Calculated properties

compound	symmetry	system	functional	remark	maximum zone-center phonon frequency (no LO-TO splitting) [1/cm]
cubic RbKCd2F6	Fm-3m, cubic	with the lattice vectors of RbKZn2F6	DFT-PBE	without LO-TO splitting	690